Relaxed structures from a DFT study of the gas-phase insertion SiH(N(CH3)2)3 + SiF2 → CH3N(CH3)Si(N(CH3)2)(SiHF2)N(CH3)CH3

They can include metastable forms and fragments. Learned potentials proposed many of the starting structures.

A free molecule (6 C, 2 F, 19 H, 3 N and 2 Si atoms, singlet), relaxed in ωB97X-D3(BJ):
32
pbc="F F F"
C 2.596 -0.773 -0.655
H 2.186 -1.796 -0.678
H 3.533 -0.8 -0.07
H 2.856 -0.503 -1.697
N 1.638 0.145 -0.074
C 2.1 1.512 0.021
H 1.328 2.139 0.49
H 2.333 1.943 -0.974
H 3.017 1.582 0.635
Si 0.007 -0.327 0.174
N -0.821 0.799 1.164
C -1.718 1.811 0.651
H -2.671 1.821 1.211
H -1.947 1.614 -0.406
H -1.281 2.827 0.721
C -0.474 0.956 2.563
H 0.057 1.909 2.755
H 0.187 0.138 2.892
H -1.375 0.938 3.202
N -0.801 -0.56 -1.323
C -0.414 0.108 -2.548
H -0.403 -0.598 -3.399
H 0.594 0.533 -2.443
H -1.107 0.932 -2.81
C -2.113 -1.176 -1.367
H -2.336 -1.682 -0.415
H -2.173 -1.93 -2.174
H -2.917 -0.434 -1.542
Si 0.046 -2.402 1.262
H 0.562 -3.564 0.489
F 0.94 -2.336 2.598
F -1.429 -2.825 1.747

The reactants' complex (6 C, 2 F, 19 H, 3 N and 2 Si atoms, singlet), relaxed in ωB97X-D3(BJ):
32
pbc="F F F"
C 2.326 0.864 -0.293
H 1.613 1.664 -0.542
H 2.767 1.087 0.696
H 3.133 0.885 -1.049
N 1.661 -0.428 -0.288
C 2.561 -1.543 -0.043
H 2.003 -2.489 -0.018
H 3.325 -1.606 -0.839
H 3.077 -1.433 0.927
Si -0.027 -0.592 -0.302
H -0.356 -2.033 -0.372
N -0.783 -0.071 1.26
C -1.994 -0.833 1.632
H -1.773 -1.907 1.592
H -2.283 -0.579 2.66
H -2.838 -0.611 0.959
C -1 1.383 1.397
H -0.081 1.922 1.13
H -1.818 1.737 0.754
H -1.243 1.616 2.445
N -0.664 0.387 -1.555
C -2.082 0.654 -1.709
H -2.642 0.385 -0.804
H -2.268 1.725 -1.913
H -2.515 0.075 -2.547
C 0.074 0.617 -2.787
H -0.342 0.027 -3.625
H 1.127 0.335 -2.664
H 0.031 1.684 -3.076
F -0.358 -0.386 3.918
Si 0.741 -0.461 2.692
F 0.627 -2.075 2.362
